First-principles data

- amorphous indium zinc oxide with an atomic In:Zn ratio of 1:1, In atom (with a share of the trapped electrons; neighbours O at 2.16, 2.17 and 2.17 Å; nearest metal In at 2.93 Å; 3.91 Å from the defect) at interstitial H (charge -1; as a hydroxyl; nearest metals Zn at 2.5 Å, Zn at 2.5 Å, Zn at 2.6 Å, In at 2.6 Å and In at 2.6 Å): DFT (r2SCAN) (remark: a learned potential made the glass; metals trap two of the electrons, and in HSE06 such forms are almost never as stable as charge +1) change in atomic-sphere s occupancy Δns (same atom, with the defect minus without) 0.22
- formation of the neutral complex [Ni(C3H5NO2S)(H2O)3] from [Ni(H2O)6]²⁺ and C3H5NO2S²⁻ with release of 3 H2O in aqueous solution, ligand, in any protonation state: L-cysteinate: LC-ωPBE-D3(BJ)/SMD//B3LYP-D4 with no outer waters (remark: the same calculation in ωB97M-V/SMD missed its lab check; the method's mean absolute error on like measurements is 8.8 log units) decadic logarithm of the complexation constant at 25 °C 32.4
- zinc-blende GeSi (F-43m), Zn_Si defect, ordered structure, -2 charge state, defect concentration 1×10²⁰ cm⁻³, electron-phonon scattering neglected: HSE06 (partly with r²SCAN force constants) + T-matrix and Boltzmann transport (remark: the same calculation in r2SCAN missed its lab check on dopants that give free carriers; the real, disordered material conducts heat much less well) LTC at 300 K with a 20 nm boundary MFP 8.03 W/(m·K), LTC at 300 K with a 100 nm boundary MFP 16.8 W/(m·K), LTC at 300 K with a 1000 nm boundary MFP 32.1 W/(m·K)
- a-SiO2/a-InGaZnO4 stack, O atom (bonded to 1 Si at 1.60 Å and 1 In at 2.01 Å with an angle of 136°; 1.5 Å from the defect's centre; 1.1 Å into the amorphous SiO2 from the interface) at interstitial H (charge +1; at the interface) in a stack: HSE06 ΔSCF (remark: atoms' shifts narrowly missed their lab check; one small model of the interface; includes a wider rearrangement of the stack; includes this model's interface dipole) oxygen 1s binding energy minus its average over the interior of the amorphous InGaZnO4 lacking the defect 1.03 eV
- the gas-phase dissociation ZrCp2Me → ZrCp2 + CH3: PBE0-D3(BJ)//ωB97X-D3(BJ) (remark: not checked against measurements) bond dissociation energy at 0 K 2.78 eV
- OCCHCO adsorbed on Co(0001): rev-vdW-DF2 adsorbate net charge from Bader charge analysis -1.20 e, work function shift on adsorption at 1 adsorbate per 0.85 nm² 0.07 eV, highest harmonic vibrational frequency of the adsorbate 3030 cm^-1
- amorphous indium gallium zinc oxide with an atomic ratio of In:Ga:Zn = 2:1:1, In atom (bonded to 6 O at 2.10 to 2.37 Å), defect-free, melt-quenched sample 5: HSE06 on r²SCAN geometries (remark: such values missed their lab check, which had only other elements; a learned potential made the glass) indium-115 quadrupolar coupling C_Q -238 MHz
- MoF3 surface species on tetragonal MoSi2(110) with Mo and Si in the outermost layer: detailed balance with unit sticking on RPBE//rev-vdW-DF2 (remark: the same calculation in rev-vdW-DF2 missed its lab check on binding energies) log10(k_des/s⁻¹) at 200 °C -10.9, log10(k_des/s⁻¹) at 300 °C -5.9, log10(k_des/s⁻¹) at 400 °C -2.5
- SiO2 on Si(001), O atom (bonded to 2 Si at 1.62 to 1.66 Å with an angle of 156°; 2.5 Å from the defect's centre; 0.3 Å into the amorphous SiO2 from the interface) at an O vacancy (charge 0; 0.5 Å into the amorphous SiO2 from the interface) in a stack: PBEsol ΔSCF on HSE06 geometries (remark: atoms' shifts narrowly missed their lab check; one small model of the interface) oxygen 1s binding energy minus its average over the interior of the amorphous SiO2 lacking the defect -1.23 eV, initial-state contribution to the O 1s core-level shift relative to the mean line position inside defect-free amorphous SiO2 0.09 eV, O 1s CLS, screening part (ref. mean line inside defect-free a-SiO2) -1.32 eV
- Si2Cl6 on Ru(0001) precovered with 0.25 ML O in hcp sites, (2×2) cell, non-dissociative adsorption, θ = 0.99 nm⁻²: r²SCAN+rVV10 (remark: at best metastable, as a reacted form is lower in r2SCAN+rVV10) slab deformation energy 0.51 eV, adsorbate preparation energy 3.93 eV, adsorbate-surface interaction energy relative to the deformed fragments -6.38 eV, change in nonlocal dispersion energy on adsorption -1.01 eV
- bare Mo(110) surface, MoOCl4 adsorbed on a full inhibitor layer of trimethoxy(propyl)silane (bound by Si(nPr)(OMe)3 → SiC5H13O2* + CH2O* + ½ H2; 2.0 per nm²), cell footprint 1.54 nm²: rev-vdW-DF2//r²SCAN+rVV10 (remark: not checked against measurements) molecular E_ads, negative for exothermic adsorption -3.48 eV
- gadolinium-doped Hf0.5Zr0.5O2, antipolar orthorhombic phase (Pbca), 6.25% of cation sites doped, 1.56% of oxygen sites vacant as compensation, on a (111) polar-phase template at +3% epitaxial strain, in its own energetically favored orientation, one Hf15Zr15Gd2O63 quasirandom configuration: DFT (LDA) (remark: not checked against measurements) min(apc, bpc, cpc) 5.080 angstrom, pseudocubic lattice parameter bpc, with apc ≤ bpc ≤ cpc 5.086 angstrom, longest cell edge in the pseudocubic setting 5.255 angstrom
- wurtzite-phase ZnO(0001) hydroxylated to a coverage of 5.6 bridge-bonded OH per nm², reaction aniline → NHPh* + H* (by N-H scission), 1.08 nm² slab cell, gas phase at 10 Pa: transition-state theory on HSE06-D3(BJ)//r²SCAN+rVV10 (remark: r2SCAN+rVV10 missed its lab check on sticking probabilities; includes a rearrangement of the surface; the polar slab has an unscreened field; the product can fall back, so it assumes a further step that takes 1 s) log₁₀ of the net reaction rate per surface site (s⁻¹) at 150 °C, side reactions ignored -3.3, log₁₀ of the net reaction rate per surface site (s⁻¹) at 250 °C, side reactions ignored -2.7, log₁₀ of the net reaction rate per surface site (s⁻¹) at 350 °C, side reactions ignored -3.4, log₁₀ of the net reaction rate per surface site (s⁻¹) at 450 °C, side reactions ignored -4.9
- clean copper (111) versus OH-terminated amorphous HfO2 (6.7 OH/nm²), initial uptake of HfI4 after the inhibitor 3-hexyne (100 Pa; a layer with a one-molecule gap in each cell wherever it stays), gas-phase precursor at a pressure of 10 Pa: transition-state theory on optB88-vdW//r²SCAN+rVV10 (no better than guessing on published processes) (remark: r2SCAN+rVV10 missed its lab check on sticking probabilities; first steps on ideal surfaces, not a film's selectivity; one patch of a glass that a learned potential made; this approach missed its lab check on selectivity; uptake on Cu(111) may be too high; uptake on HfO2 may be too high) orders of magnitude by which uptake on Cu(111) is faster than on HfO2 at 150 °C 0.0, orders of magnitude by which uptake on Cu(111) is faster than on HfO2 at 250 °C 0.0, orders of magnitude by which uptake on Cu(111) is faster than on HfO2 at 350 °C -0.8
- alpha-quartz silicon(IV) oxide (P3221), V_Si-H_i complex, charge +1, spin 1, about C1 symmetry, nucleus: Si with 4 O at 1.58 to 1.69 Å, 3.9 Å from the atom with the most spin: DD-PBE0 on HSE06 geometries (remark: the isotropic part lacks core polarization) isotropic HFCC of ²⁹Si -0.02 MHz, anisotropic ²⁹Si hyperfine constant b (A∥ = a + 2b) -0.31 MHz
- rutile TiO2 with 2 In for Ti and 2 interstitial Li in 8 formula units, lowest arrangement found, stress-free, space group C2, the ideal rutile cell's axes a ≤ b: DFT (LDA) (remark: not checked against measurements; the cell is polar, so this may be a frozen ferroelectric's response; undoped rutile TiO2 comes out much too soft; includes local shifts around the defects) ionic polarization calculated from formal charges 5.8 μC cm⁻²
- the reaction IrCl(CO)3* + SiI3* → Ir(CO)3* + SiClI3* on Si-terminated IrSi(011) (axes b < a < c): optB88-vdW//rev-vdW-DF2 (remark: this method puts whole depositions too far uphill) reaction energy E_rxn, non-interacting separate adsorbates 0.98 eV
- superlattice of alternating (001) layers of anatase TiO2 and GeO2, alternating 3 and 1 cation layers, stress-free, space group P-4m2: r²SCAN+rVV10 (remark: not checked against measurements) effective number of neighbours coordinating germanium 6, maximum displacement d_max of Ge from its ideal site 0.00 angstrom, maximum displacement d_max of O from its ideal site 0.11 angstrom
- amorphous indium gallium zinc oxide with an atomic ratio of In:Ga:Zn = 5:1:6, 6 Ga atoms, defect-free, melt-quenched sample 1: LAK on r²SCAN geometries (remark: such values missed their lab check; a learned potential made the glass) all-site mean magnitude of C_Q (eQV_zz/h) for ⁷¹Ga 18.6 MHz, mean absolute ⁷¹Ga quadrupolar coupling constant C_Q over the 5 sites coordinated by 4 O atoms 17.8 MHz
- underdense amorphous InGaZnO4 of density 4.75 g/cm³, Zn atom (bonded to 4 O at 1.92 to 2.02 Å), defect-free, melt-quenched sample 3: LAK on r²SCAN geometries (remark: such values missed their lab check; a learned potential made the glass) ⁶⁷Zn C_Q -20.7 MHz
- isolated system of one neutral nickel atom and one neutral molybdenum atom, spin-polarized (unrestricted), lowest state found: scalar-relativistic r²SCAN ⟨S²⟩(R = 1.2 Å) 6.13, ⟨S²⟩(R = 1.3 Å) 6.07, ⟨S²⟩(R = 1.4 Å) 6.02, ⟨S²⟩(R = 1.5 Å) 6.03, ⟨S²⟩(R = 1.6 Å) 6.06, ⟨S²⟩(R = 1.8 Å) 6.13
- Si(nPr)Cl3 adsorbed on TiN(111), with a full layer of NH in the places of the next N, coverage 1.08 per nm², intact: vdW-DF2 (remark: not checked against measurements; an idealized termination) adsorption energy, negative when adsorption is favourable -0.59 eV
- isolated system of one neutral lithium atom and one neutral copper atom, lowest-lying state found, central collision (b = 0), energy in the centre-of-mass frame: scalar-relativistic r²SCAN (remark: not checked against measurements) distance of closest approach at 1000 eV 0.2633 angstrom, distance of closest approach at 3000 eV 0.1554 angstrom
- monoclinic hafnium(IV) oxide (P21/c), Pd_Hf defect, total magnetic moment 1 μB for q = +1 and 0 μB for q = 0: HSE06 + one-dimensional multiphonon theory (remark: the host also self-traps holes; from an extrapolated curve; such values missed their lab check badly, and real capture can be far faster) hole trapping cross-section at 300 K, direct multiphonon mechanism, trap charge 0 before capture 1.3e-15 cm², hole trapping cross-section at 150 K, direct multiphonon mechanism, trap charge 0 before capture 1.1e-15 cm², hole trapping cross-section at 450 K, direct multiphonon mechanism, trap charge 0 before capture 1.4e-15 cm², Cp (300 K, direct multiphonon capture, defect charge q = 0 before capture) 8.3e-09 cm³/s, activation energy of the hole capture cross section near 300 K for charge state 0 0.01 eV
- gaseous ZrCl3(StBu)⁺, doublet, cation of: (tert-butanethiolato)trichlorozirconium: ωB97X-D3(BJ) maximum Hirshfeld net spin (α − β) at any one chlorine centre 0.01, Hirshfeld spin population on the tert-butanethiolato ligand 0.94
- tetragonal hafnium(IV) silicate (I41/amd), F_O-V_O complex, q = +1: DFT (r2SCAN) (remark: such values missed their lab check, which had only other elements) initial-state Hf 4f BE shift vs. pristine bulk (one atom at 3.1 Å from the defect center, lower-valued of 2 distinct environments there) 0.23 eV, initial-state chemical shift of the hafnium 4f binding energy, referenced to the perfect lattice, for the atom with the higher value of 2 distinct kinds lying 3.1 Å from the centre of the defect 0.48 eV, Hf 4f binding energy shift relative to defect-free bulk in the initial-state approximation (single atom 3.2 Å from the defect centre) 0.44 eV, Hf 4f binding energy shift relative to defect-free bulk in the initial-state approximation (single atom 3.3 Å from the defect centre) 0.53 eV
- a-Al2O3, reaction Al-O + H2O → Al-OH + H-O of one molecule with one Al-O bond, FS of the reaction at a single 1.72 Å bond chosen for low ETS, 4 O around the attacked Al and 3 Al around the leaving O, its other bonds at 127° and 148° to this one: r²SCAN+rVV10 (remark: a learned potential made the glass; other bonds change too; the attacked bond doesn't fully break) distance between the attacked Al and the leaving O 1.76 angstrom, Al···O separation of the attacked centre and the guest molecule's O 1.88 angstrom, d(O_molecule–H_transferred) 3.07 angstrom, d(O_leaving–H_transferred) 0.97 angstrom
- EtSH adsorbed on bare monoclinic ZrO2(-111), non-dissociative adsorption, θ = 0.75 nm⁻²: r²SCAN+rVV10 slab deformation energy 0.16 eV, adsorbate preparation energy 0.05 eV, adsorbate-surface interaction energy relative to the deformed fragments -1.31 eV, change in nonlocal dispersion energy on adsorption -0.33 eV
- O-precovered Ir(211) (3.7 O per nm²) with adsorbed CCH2CHC, 1.09 nm² of surface per periodic cell: rev-vdW-DF2 (remark: this method missed its lab check on clean surfaces) formation energy w.r.t. CH4(g) + H2(g) 3.89 eV, change in adsorbate binding energy from the clean surface (positive = weakened, negative = strengthened) 0.66 eV
- amorphous In-Ga oxide (In:Ga = 1:5), O atom (bonded to 1 In and 2 Ga; to 1 In and 3 Ga without the defect; 3.63 Å from the defect) at interstitial H (charge -1; as a hydroxyl; nearest metals Ga at 2.5 Å, In at 2.5 Å, Ga at 2.5 Å, Ga at 2.8 Å and In at 2.9 Å): DFT (r2SCAN) (remark: such values missed their lab check; a learned potential made the glass; metals trap two of the electrons, and in HSE06 such forms are almost never as stable as charge +1) electric quadrupole coupling constant C_Q of the O-17 nucleus -4.05 MHz, asymmetry parameter of the nuclear quadrupole interaction 0.55
- amorphous SiO2 with one OH group to six Si (modelled as Si36O75H6), reaction Si-OH + NH3 → Si-NH2 + H2O of one molecule with one Si-OH bond, at one 1.61 Å bond picked as typical, with the attacked Si bonded to 4 O, and the leaving O to 1 H and 1 Si at an angle of 123° to the bond: r²SCAN on r²SCAN+rVV10 geometries (remark: the same calculation in r2SCAN+rVV10 missed its lab check on reaction energies; the glass is a bond-switching model) net reaction energy (zero at infinitely separated molecule and glass, byproduct evolved as free gas, exothermic negative) 0.53 eV
- second transition state in the aqueous cleavage of the B-O bond of B(OH)2-OPO(OH)2 (a cluster model of borophosphosilicate glass) by OH⁻, 3 further explicit waters, etchant at 1 mol/L, associative path; at this point: H transfer: ωB97M-V/SMD//B3LYP-D4 WBI of the B–O bond to the leaving group 0.69, IAO atomic charge at the B centre 0.90 e, IAO partial charge of the leaving oxygen atom -0.89 e